Calculated properties

PuIr2Si2 [P4/nmm, no. 129], uniaxial [110] strain of +0.75% by PBEsol (remark: not the ground state) → mean transverse strain -0.245 %